Task: estimate the r2SCAN meta-GGA result for Y4PtGa12 in Im-3m.
Answer: field gradient Vzz (Y) 4.88 ×10²¹ V/m², field gradient's asymmetry (Y) 0.00 and field gradient Vzz (Pt) 0.00 ×10²¹ V/m²

Q: What does r2SCAN meta-GGA give for HfTi4N4 in I4/m?
A: The interband ε2 (0.5 eV) is 63, the interband ε2 (0.75 eV) is 44, the interband ε2 (1 eV) is 33, the interband ε2 (1.25 eV) is 33, the interband ε2 (1.5 eV) is 33 and the interband ε2 (2 eV) is 25.

Task: estimate the r2SCAN meta-GGA result for La6Ga11TaO28 in C2.
Answer: field gradient Vzz (Ta) -12.8 ×10²¹ V/m², field gradient's asymmetry (Ta) 0.18, quadrupole coupling size (Ta) 981 MHz and highest NQR line (Ta) 210 MHz

Q: What does HSE06 hybrid DFT give for monoclinic Sn2Hg3Rb2S8 in P21/c?
A: The calculated least direct gap is 2.74 eV, the calculated band gap with spin-orbit coupling is 2.73 eV and the calculated least direct gap with spin-orbit coupling is 2.73 eV.
Experimentally, Sn2Hg3Rb2S8 (monoclinic) has a band gap of 2.4 eV.

Task: estimate the r²SCAN + SOC result for tetragonal LiNa5O2Se in P4/mmm.
Answer: r2SCAN gap with the coupling 1.65 eV

Q: What does r2SCAN meta-GGA give for Cs2RbRuF6 in Fm-3m?
A: The mean electron mass is 14.00 m_e.

Q: What does r2SCAN meta-GGA give for LiZr2(PO4)3 in P21/c?
A: The nearest neighbours (P–O) is 1.52 Å, the nearest neighbours (Li–O) is 1.96 Å and the nearest neighbours (Zr–O) is 2.01 Å.

Task: estimate the r2SCAN meta-GGA result for CuMgRhO4 in Imma.
Answer: volume 10.7 Å³/atom

Q: What does HSE06 hybrid DFT give for monoclinic Dy2PmK3O6 in C2/m (remark: 4f levels left out)?
A: The calculated least direct gap is 5.50 eV.

Task: estimate the r2SCAN meta-GGA result for cubic Ru6Pa2P in Fm-3m.
Answer: interband ε2 (3 eV) 26 and interband ε2 (5 eV) 17

Q: What does r²SCAN+rVV10 give for monoclinic PuCe2Cs2S6 in C2/m?
A: The electrons per atom (filled shells, Cs 5p) is 6.0, the band centre from the Fermi level (filled shells, Cs 5p) is -8.85 eV, the electrons per atom (filled shells, Ce 5d) is 1.9, the electrons per atom (filled shells, Ce 4f) is 1.1, the band centre from the Fermi level (filled shells, Ce 4f) is -0.78 eV and the electrons per atom (filled shells, Pu 6d) is 2.0.

Q: What does r²SCAN+rVV10 give for monoclinic ZrPm2Cs2S6 in C2/m?
A: The hole mass (along b) is 0.63 m_e, the hole mass (along a) is 0.68 m_e and the hole mass (normal to the ab plane) is 24 m_e.